{"compound": "antipolar Pbca ZrO2 (001) slab in vacuum (6 cation layers)", "system": "indexing cell 10.1 Å × 5.3 Å × 5.1 Å, HF uptake of 2 per 53 Å² per side", "method": "r²SCAN+rVV10", "remark": "not checked against measurements", "spacing between cation layers 1 and 2 (counted from the surface, mean of both faces) [Å]": 2.478, "spacing between cation layers 2 and 3 (counted from the surface, mean of both faces) [Å]": 2.539, "spacing between cation layers 3 and 4 (counted from the surface, mean of both faces) [Å]": 2.534}
{"compound": "substrate-free Hf0.5Zr0.5O2 film with a thickness of 8 cation layers, cut parallel to the (101) plane of the polar Pca21 crystal", "system": "slab with 1 additional O per side in a 37 Å² cell forming surface peroxide, c as the polar axis, Hf planes alternating with Zr planes", "method": "r²SCAN+rVV10", "remark": "not checked against measurements; it may have no barrier to the lower form; only metastable", "spacing between cation layers 1 and 2 (counted from the polarization's positive face) [Å]": 1.363, "spacing between cation layers 2 and 3 (counted from the polarization's positive face) [Å]": 2.064, "spacing between cation layers 3 and 4 (counted from the polarization's positive face) [Å]": 1.710, "spacing between cation layers 4 and 5 (counted from the polarization's positive face) [Å]": 1.837, "spacing between cation layers 5 and 6 (counted from the polarization's positive face) [Å]": 1.836, "spacing between cation layers 6 and 7 (counted from the polarization's positive face) [Å]": 1.894}